InGa₂AlO₆ (indium gallium aluminum oxide) (C2/c); r2SCAN meta-GGA; calculated Kane energy of the transition across the least direct gap 1.53 eV
Ag₆IrF₁₂ (silver iridium fluoride) (R-3); r2SCAN meta-GGA; shear modulus 10 GPa; Young's modulus 28 GPa
La₉In₃C₂ (lanthanum indium carbide) (P-3m1); r2SCAN meta-GGA (remark: the magnetic order is undecided); largest atomic moment 0.04 μB; magnetisation 0.03 T; size of the spin polarisation at Fermi level 7 %
InSnTe (indium tin telluride) (R-3m); r2SCAN meta-GGA; bulk modulus 20 GPa
Ga3O3N (R-3m); DFT (PBEsol); density 6.25 g/cm³; energy above competing phases 37 meV/atom
B2AsP (I-42d); derived from AMSET without the carriers' screening of phonons (r2SCAN's bands fitted to HSE06's, with spin-orbit coupling), and from the phonons' Boltzmann equation (r2SCAN+rVV10); peak figure of merit with electrons at 900 K for the lattice scaled from 300 K 0.137
Hf₂Cd intermetallic (I4/mmm); the Boltzmann equation for a metal (on r2SCAN's electron-phonon coupling, with PBEsol's spin-orbit correction); mean free path of electrons at 300 K in r2SCAN, with any correction for spin-orbit coupling 6.1 nm; phonon-limited resistivity at 300 K in r2SCAN, with any correction for spin-orbit coupling 38.27 μΩ cm; resistivity at 300 K of a square wire 8 nm wide in r2SCAN, with any correction for spin-orbit coupling 47.3 μΩ cm; Drude lifetime of the electrons at 300 K in r2SCAN, with any correction for spin-orbit coupling 9.9 fs; ratio of the highest to the lowest resistivity by direction 1.29; phonon-limited resistivity at 300 K along the best direction 35.41 μΩ cm
VMnGa₅ intermetallic (Cmmm), j: 1.0, double counting: fixed, bands: r2scan, kelvin: 600; r2SCAN+DMFT at 600 K with J = 1 eV and a fixed double counting; resistivity's change with a tenth of the assumed scattering rate 1 %; paramagnet's power factor at 600 K by DMFT 0.3 μW/(cm K²); paramagnet's electronic thermal conductivity at 600 K by DMFT 8.5 W/(m K)
Zr4AgIn3 (I4/mmm); Meep, on r2SCAN; wire-grid extinction ratio at 365 nm 28.7 dB; wire-grid transmittance at 365 nm 65 %
Y₄N₂S₃ (C2/m); r2SCAN meta-GGA; bulk modulus 85 GPa
Rh₂In₅ intermetallic (C2/m); r2SCAN meta-GGA; width of the hyperbolic range of photon energy 0.00 eV; chroma C* 2; lightness L* 78; redness a* 2; yellowness b* 2; least plasma energy over polarisations 3.37 eV
Ag₆HgBr₈ (silver mercury bromide) (Fm-3m); r2SCAN meta-GGA; volume 25.8 Å³/atom
Ba2LuTaO6 (Fm-3m); r2SCAN0; formation energy -3.53 eV/atom
Ba₄Nb₂₅O₄₀ (barium niobium oxide) (P2/m), wavelength: 633, thickness: 10; PBEsol, from the optical spectrum; plasma energy of the free electrons 1.94 eV
NdS₂ (neodymium sulfide) (P2₁/c); r2SCAN+rVV10 (remark: 4f moments left out); net magnetic moment 0.00 μB/atom
La₃ZrSb₅ (lanthanum zirconium antimonide) (P6₃/mcm); r2SCAN+rVV10; net magnetic moment 0.00 μB/atom
Sr2ZnAl7 (P-4m2); r2SCAN meta-GGA; bulk modulus 58 GPa
Cr₄O₉P₂ (P2₁/c); r2SCAN+U; largest atomic moment 3.12 μB; magnetisation 0.00 T; lead of parallel spins over the best other order -34 meV per magnetic atom
Fe₅Al₆ intermetallic (Immm), (011)-oriented surface; r2SCAN+rVV10; surface energy 2.12 J/m2
Ti5ON4 (Immm); r2SCAN meta-GGA; volume 9.5 Å³/atom
NbW₂Mo₈ intermetallic (C2/m), (10-1)-oriented surface; r2SCAN meta-GGA; work function 4.26 eV
Ca3MgSi2O8 (Pmc21); r2SCAN+U (remark: without LO-TO splitting); highest zone-center phonon frequency 945 cm-1
stannite Cu2CdSiTe4 (I-42m); at 0 K, r2SCAN+rVV10; largest clamped Pockels coefficient r 7.31 pm/V; clamped n³r in the best direction 257.3 pm/V; largest clamped n³r over the permittivity along the field 20.58 pm/V
Ti₂VO₄ (titanium vanadium oxide) (Fdd2); r2SCAN+DMFT at 600 K with no U on the anions, paramagnetic, from the conductivity under 0.5 eV (remark: as a metal, which may be false); plasma energy of the conductivity under 0.5 eV by DMFT 2.79 eV